Computed values

When a neutral S vacancy defect (VS) (site 2 of 3) in ordered ZrS1.5Se0.5 (P3m1) (calculated in a cell of 24 atoms) is calculated with PBE+D3(BJ) (remark: doubtful), the average DOS within approximately ±0.4 eV of the Fermi level is 0.371 states/eV per atom.

When a neutral Hf vacancy defect (VHf) in Zr2HfN3 (P-3m1) (calculated in a cell of 24 atoms) is calculated with LAK (remark: doubtful), the average DOS within approximately ±0.4 eV of the Fermi level is 0.240 states/eV per atom.

We ran LDA on Al8C3Si2Ge (Cm) and found that its average DOS within approximately ±0.4 eV of the Fermi level is 0.184 states/eV per atom.

When an O-for-N substitution (ON) in Ti2NBr (P-6m2) (-1% biaxial strain in the (0001) plane (indexed on the ordered cell), 1 in 9) is calculated with GGA-PBEsol, the average DOS within approximately ±0.4 eV of the Fermi level is 0.602 states/eV per atom.

We ran PBE+D3(BJ) on a neutral S vacancy (site 1 of 3) in Zr2S3Te (P3m1) (24-atom cell) and found that its average DOS within approximately ±0.4 eV of the Fermi level is 0.383 states/eV per atom.

When a Na-for-Ta substitution (Na_Ta) in VNbTaN3 (P3m1) (site fraction 1/4) is calculated with revTPSS, the average DOS within approximately ±0.4 eV of the Fermi level is 0.346 states/eV per atom.

When ZrHf6N7 (C2/m) is calculated with GGA-PBEsol, the average DOS within approximately ±0.4 eV of the Fermi level is 0.316 states/eV per atom.

We ran GGA-PBEsol on a neutral Ag vacancy in AgTaS3 (Cmcm) (30-atom cell) and found that its average DOS within approximately ±0.4 eV of the Fermi level is 0.239 states/eV per atom.

When ordered TiW0.5Mo0.5Si2 (Pmm2) is calculated with MS2, the average DOS within approximately ±0.4 eV of the Fermi level is 0.404 states/eV per atom.

We ran GGA-PBEsol on a C-for-N substitution (CN) (next to 3 Ti and 3 Zr) in Cr2Ti2ZrN5 (R3m) (20% C doping) and found that its average DOS within approximately ±0.4 eV of the Fermi level is 0.441 states/eV per atom, its degree of spin polarisation around E_F is 24.11 %, its total magnetic moment per cell is 4.663 μ_B and its largest single-site spin moment (m_max) is 2.064 μ_B.

When In substituting for Al in hcp Al (P63/mmc) (2.08% In) is calculated with r²SCAN (remark: doubtful), the average DOS within approximately ±0.4 eV of the Fermi level is 0.345 states/eV per atom.

We ran r²SCAN on NbTa2Ge6 (C222) and found that its average DOS within approximately ±0.4 eV of the Fermi level is 0.314 states/eV per atom.

When a Cr-for-Fe substitution (CrFe) in NiFe2 (I4/mmm) (1-in-18 doping, with -2% equibiaxial strain parallel to (001)) is calculated with GGA-PBE (remark: doubtful), the average DOS within approximately ±0.4 eV of the Fermi level is 0.863 states/eV per atom, the degree of spin polarisation around E_F is -17.76 %, the total magnetic moment per cell is 43.47 μ_B and the largest single-site spin moment (m_max) is 2.470 μ_B.

When Ga3Hf5 (P63/mcm) is calculated with LDA, the average DOS within approximately ±0.4 eV of the Fermi level is 0.740 states/eV per atom.

We ran r²SCAN on In2AsN (P-4m2) (remark: doubtful) and found that its average DOS within approximately ±0.4 eV of the Fermi level is 0.113 states/eV per atom.

When CuAl2-type NiZr2 is calculated with GGA-PBEsol, the average DOS within approximately ±0.4 eV of the Fermi level is 1.179 states/eV per atom.